Task: estimate the PBEsol result for a (001)-oriented surface of RuCo6 [C2/m, monoclinic] (t_film = 11.0 Å).
Answer: average DOS within approximately ±0.2 eV of the Fermi level 1.452 states/eV per atom, spin polarization ratio near the Fermi energy -34.61 % and largest local spin magnetic moment μ_spin 1.818 μB

Q: What does PBEsol give for the (0001) surface of Fe2O3 [R-3c] (8.8 Å film)?
A: The average DOS within approximately ±0.2 eV of the Fermi level is 0.780 states/eV per atom, the spin polarization ratio near the Fermi energy is -93.59 % and the largest local spin magnetic moment μ_spin is 3.422 μB.

Task: estimate the PBEsol result for a (311)-oriented surface of fcc Cu (t_film = 4.3 Å).
Answer: average DOS within approximately ±0.2 eV of the Fermi level 0.350 states/eV per atom

Q: What does WC give for TaNiAl2 [I-4m2, tetragonal]?
A: The average DOS within approximately ±0.2 eV of the Fermi level is 0.756 states/eV per atom and the Fermi velocity averaged over the Fermi surface is 3.172 10⁵ m/s.